Simulation summary

Task: estimate the optB86b-vdW result for LiAlNb$_2$Se$_4$Cl$_3$ in R3.
Answer: energy of exfoliation 12.3 meV/Å²

Q: What does r2SCAN+rVV10 give for the (100) facet of BiHf$_5$Si$_5$BO$_{24}$ in Imm2?
A: The ionization potential (IP) is 7.53 eV.

Task: estimate the the study of a defect (r2SCAN, against HSE06's band edges) result for the hydrogen interstitial in YCu$_2$ScTe$_4$ in P3m1.
Answer: defect formation energy at mid-gap under the most favorable growth conditions 1.39 eV

Task: estimate the r2SCAN+rVV10 result for Zn$_{16}$Ge$_7$Te$_{32}$ in P-42m (NSP calculation).
Answer: average volume per atom 30.6 Å3/atom